{"formula": "AgCuInGaTe4", "sg": "I-4, no. 82", "xc": "HSE", "computed band gap [eV]": 1.11}